Simulation summary

rhombohedral In4PAs3 (R3m), Se-on-As substitution (site 1 of 3), 1 in 12 / PBE+D3(BJ) (remark: doubtful: it includes the strain energy of another functional's geometry) / substitution energy -0.1 eV
NiAs-type NiBi, As-on-Bi substitution, 1 in 16 / PET-MAD-S 1.6 (machine-learned potential) / substitution energy -0.3 eV
triclinic GeSi5 (P-1), Sn-on-Ge substitution, 1 in 4 / SCAN (remark: doubtful: it includes the strain energy of another functional's geometry) / substitution energy 0.7 eV
trigonal WMoAl10 (P312), Cd-on-Al substitution (site 5 of 5), 1 in 40 / PET-OMat-S (machine-learned potential) / substitution energy 1.4 eV